Simulation summary

PET-OMAD-S (machine-learned potential) run on BaGa2Ge2 (P-3m1) finished: formation energy per atom = -0.35 eV atom⁻¹
r²SCAN run on Mn3Rh2Se8 (C2/m) (remark: not the ground state) finished: cell length a = 12.61 Å, lattice constant b = 7.281 Å, cell length c = 6.537 Å, mass density = 5.871 g cm⁻³, ⟨dNN⟩ = 2.505 Å, β angle of the conventional unit cell = 109.2 degrees
r²SCAN run on Mo2P (I4/mcm) finished: average volume per atom = 14.0 A^3/atom
MACE-MPA-0 (machine-learned potential) run on Cu2V (P6/mmm) finished: formation energy per atom = 0.12 eV atom⁻¹
GGA-PBEsol run on GePd2 (P31m), Au atom occupying a Pd lattice site (11-fold site), 1 in 18 finished: near-Fermi-level density of states (DOS, window half-width ≈ 0.4 eV) = 0.200 states/eV per atom
GGA-PBEsol run on SrCuZn3 (C2/c), Na substituting for Sr, 1 in 6 finished: energy of substitution = 1.29 eV
r²SCAN run on B19′ NiTi, (001) surface plane, 13.9 Å film finished: ⟨dNN⟩ = 2.509 Å, film thickness measured between the outermost atomic centers = 11.86 Å, minimum atomic pair distance r_min = 2.502 Å
HSE06 run on WRuNi2 (P4/mmm), Pt substituting for Ru, 1 in 8 finished: near-Fermi-level density of states (DOS, window half-width ≈ 0.4 eV) = 0.562 states/eV per atom
PET-OMat-S (machine-learned potential) run on La2PtPd3Al4 (P-4m2), Ga substituting for Al (site 2 of 3), 1 in 16 finished: energy of substitution = 0.12 eV
r²SCAN run on C2Cr2MoNb (P4mm), (110) surface plane, 4.3 Å film finished: near-Fermi-level density of states (DOS, window half-width ≈ 0.2 eV) = 0.671 states/eV per atom
GGA-PBEsol run on CuPdPt2Sc4 (R-3m), Ga atom occupying a Pt lattice site, 1 in 8 (remark: doubtful) finished: energy of substitution = 1.14 eV
r2SCAN+SOC run on AlCaGaIr (R3m), (11-20) surface plane, 8.5 Å film (remark: doubtful: it includes the strain energy of another functional's geometry) finished: E_surf = 1.35 J/m2
HSE06 run on GaGe2Ni2 (Pmmn), (100) surface plane, 6.0 Å film (remark: doubtful: it includes the strain energy of another functional's geometry) finished: E_surf = 1.01 J/m2
rVV10 run on 6R-Se2Ta (R3m), As atom occupying a Ta lattice site (site 2 of 2), 1 in 8 finished: cell length a = 3.556 Å, cell length c = 38.35 Å, mean dopant–neighbour distance over the 6 closest atoms = 2.806 Å, relative variation of the volume per atom = 2.844 %
GGA-PBEsol run on Al12Ru (Im-3) finished: bulk elastic modulus = 100 GPa
r2SCAN+SOC run on PdAg4Sn (C2/m), (010) surface, 6.4 Å film finished: near-Fermi-level density of states (DOS, window half-width ≈ 0.2 eV) = 0.360 states/eV per atom
r²SCAN run on As3Nb8P5 (Pmm2), Sb atom occupying a P lattice site (site 3 of 5), 20% Sb finished: near-Fermi-level density of states (DOS, window half-width ≈ 0.4 eV) = 0.306 states/eV per atom
MACE-MPA-0 (machine-learned potential) run on famatinite-type Ga3InN4, (100) surface plane, 11.6 Å film finished: E_surf = 1.99 J/m2
HSE06 run on Sc7Y3 (C2/m), (100) surface plane, 8.3 Å film (remark: doubtful: it includes the strain energy of another functional's geometry) finished: E_surf = 1.20 J/m2
TPSS run on Sr5Ge3 (I4/mcm) (remark: doubtful: the average over energy may be far from the value at the Fermi level itself, and can even change the other way) finished: near-Fermi-level density of states (DOS, window half-width ≈ 0.4 eV) = 0.584 states/eV per atom
GAM run on BInIr3 (R-3m) finished: near-Fermi-level density of states (DOS, window half-width ≈ 0.4 eV) = 0.429 states/eV per atom
r²SCAN run on rutile-type F2Pd (P42/mnm), (001) surface plane, 3.5 Å film finished: electron affinity χ = 5.46 eV
optPBE-vdW run on D03 Fe3Ga, In atom occupying a Fe lattice site (next to 4 Fe and 4 Ga), 1 in 24 finished: near-Fermi-level density of states (DOS, window half-width ≈ 0.4 eV) = 0.918 states/eV per atom, spin polarization around the Fermi energy = -36.45 %, total magnetic moment per cell = 48.73 μ_B, largest single-site spin moment (m_max) = 2.409 μ_B
GAM run on Mo3ReS6Te2 (Pmm2), neutral Te on the S site (site 3 of 3), 24-atom cell finished: near-Fermi-level density of states (DOS, window half-width ≈ 0.4 eV) = 0.263 states/eV per atom